HSE06 on r²SCAN geometries run on InGaZnO4 (amorphous, low density, 5.53 g/cm³), In atom (bonded to 6 O; 2.71 Å from the defect) at interstitial H (charge -1; as a hydroxyl; nearest metals Ga at 2.2 Å, Zn at 2.4 Å, In at 2.7 Å, Ga at 2.8 Å and Zn at 2.9 Å) (remark: such values missed their lab check, which had only other elements; a learned potential made the glass; metals trap two of the electrons, and in HSE06 such forms are almost never as stable as charge +1; includes a lasting rearrangement of the glass) finished: quadrupole coupling C_Q of ¹¹⁵In = -216 MHz